Simulation summary

With HSE, we obtain for ScHCl₂ (C2/m) a calculated lowest direct bandgap of 4.55 eV.
With HSE, we obtain for SnFr₂As₂ (Ibam) a calculated lowest direct bandgap of 1.64 eV.
Calculations on CuPS (Pnma) with HSE yield a calculated lowest direct bandgap of 0.73 eV.
Calculations on In₂AgLiSe₄ (I-4) with HSE yield a calculated lowest direct bandgap of 1.78 eV.